Co$_{12}$Mo$_2$WTa [P$\bar{6}$m2], +1% isotropic strain within the (0001) plane by PBEsol+DMFT => largest lasting magnetic moment of any d shell in the paramagnetic regime 0.247 μ_B, largest instantaneous d-shell moment m$_{inst}$ 1.776 μ_B, quasiparticle mass enhancement 1.553